Simulation summary

r²SCAN+rVV10//rev-vdW-DF2 predicts that atomic Cl adsorbed on Si-terminated IrSi(011) (axes b < a < c) precovered with 19.1 Ir per nm² (1.57 nm² cell) (remark: the same calculation in rev-vdW-DF2 missed its lab check on clean surfaces) has an energy of adsorption (negative = exothermic) of -3.38 eV and an adsorption energy relative to that on the clean surface (positive = destabilized) of 0.42 eV.
DD-PBE0 on HSE06 geometries gives boron at the silicon position adjacent to boron at the silicon position in sinoite (Si2N2O) (charge -1, spin 1/2, about C1 symmetry, nucleus: O with 1 B at 1.47 Å and 1 Si at 1.61 Å, 2.51 Å from the atom with the most spin) an a_iso(¹⁷O) of -5.88 MHz, an anisotropic ¹⁷O hyperfine coupling constant b (A∥ = a + 2b) of -4.36 MHz, a ¹⁷O quadrupole coupling constant of -6.86 MHz and a Voronoi spin population of the atom of 0.022 electrons.
DFT-HSE06 predicts that the phosphorus–vacancy pair (E center) in Ge (at the measured lattice, charge -2, spin 1/2, about Cs symmetry, nucleus: Ge with 4 Ge at 2.46 to 2.53 Å, 2.53 Å from the atom with the most spin, mean of 2 alike) (remark: probably depends on the cell's size; sensitive to the k-mesh; the isotropic part lacks core polarization) has a germanium-73 hyperfine tensor eigenvalue closest to zero of -24.6 MHz, a ⁷³Ge principal hyperfine coupling constant of intermediate magnitude of -25.4 MHz and a principal ⁷³Ge HFCC of greatest magnitude of -35.7 MHz.
LAK on r²SCAN geometries predicts that a Zn atom (bonded to 4 O; 3.65 Å from the defect) at an O vacancy holding one H (charge -1; as H on metal; the missing O was bonded to 2 Ga and 1 Zn; nearest metals Ga at 1.5 Å, Ga at 1.5 Å, Zn at 2.0 Å, Zn at 3.8 Å and In at 3.8 Å) in amorphous-phase InGaZnO4 (remark: such values missed their lab check; a learned potential made the glass; metals trap two of the electrons, and in HSE06 such forms are almost never as stable as charge +1) has a ⁶⁷Zn NQCC (C_Q) of -12.5 MHz.